DFT results

r²SCAN+rVV10 run on PtSSe, sheet, 180°-twisted bilayer, Se-on-Se stacking (remark: doubtful) finished: CBM depth below vacuum = 5.3 eV
DFT-LDA run on WSSe, sheet, 180°-twisted bilayer, S-on-W stacking (remark: doubtful) finished: ionization potential = 4.6 eV